Calculated properties

At the GW (G0W0 from HSE06) level, trigonal Pb2BaTe3 (space group P-3m1, No. 164) (-1% biaxial strain in the (0001) plane) shows a lowest photon energy hν with α ≥ 10 μm⁻¹ of 2.536 eV, a reflectance R at λ = 589 nm of 37.05 %, a 589 nm refractive index of 4.111, an extinction coefficient k at 589 nm of 0.025, a 193 nm refractive index of 0.850 and an extinction coefficient k at 193 nm of 1.361.
At the BEEF-vdW level, Hf3ZrSe8 (space group R-3m) shows a lowest photon energy hν with α ≥ 10 μm⁻¹ of 1.551 eV, a reflectance R at λ = 589 nm of 53.43 %, a 589 nm refractive index of 3.592, an extinction coefficient k at 589 nm of 3.125, a 193 nm refractive index of 1.913 and an extinction coefficient k at 193 nm of 2.090.
At the HSE level, rhombohedral HfSiC2 (space group R3m, No. 160) shows a lowest photon energy hν with α ≥ 10 μm⁻¹ of 2.351 eV, a reflectance R at λ = 589 nm of 30.95 %, a 589 nm refractive index of 3.492, an extinction coefficient k at 589 nm of 0.229, a 193 nm refractive index of 2.333 and an extinction coefficient k at 193 nm of 1.776.
According to HSE, trigonal TiPbAs2O8 (space group P-3, No. 147) (on the lattice of BaTiAs2O8) has a lowest photon energy hν with α ≥ 10 μm⁻¹ of 4.653 eV, a reflectance R at λ = 589 nm of 12.45 %, a 589 nm refractive index of 2.090, an extinction coefficient k at 589 nm of 0.000, a 193 nm refractive index of 2.146 and an extinction coefficient k at 193 nm of 0.953.
According to DD-r²SCANH, orthorhombic AgCNS has a lowest photon energy hν with α ≥ 10 μm⁻¹ of 5.438 eV, a reflectance R at λ = 589 nm of 10.04 %, a 589 nm refractive index of 1.928, an extinction coefficient k at 589 nm of 0.000, a 193 nm refractive index of 2.872 and an extinction coefficient k at 193 nm of 0.955.
According to HSE, Au4TeSeS6 (space group P1) has a lowest photon energy hν with α ≥ 10 μm⁻¹ of 2.168 eV, a reflectance R at λ = 589 nm of 33.99 %, a 589 nm refractive index of 3.757, an extinction coefficient k at 589 nm of 0.370, a 193 nm refractive index of 2.078 and an extinction coefficient k at 193 nm of 1.520.
At the DD-r²SCANH level, trigonal IrMgCsCl6 (space group P312, No. 149) shows a lowest photon energy hν with α ≥ 10 μm⁻¹ of 5.789 eV, a reflectance R at λ = 589 nm of 6.835 %, a 589 nm refractive index of 1.708, an extinction coefficient k at 589 nm of 0.000, a 193 nm refractive index of 1.868 and an extinction coefficient k at 193 nm of 0.005.
According to r²SCAN, AlB2N3 (space group P63mc) has a lowest photon energy hν with α ≥ 10 μm⁻¹ of 6.150 eV, a reflectance R at λ = 589 nm of 13.38 %, a 589 nm refractive index of 2.154, an extinction coefficient k at 589 nm of 0.000, a 193 nm refractive index of 2.763 and an extinction coefficient k at 193 nm of 0.275.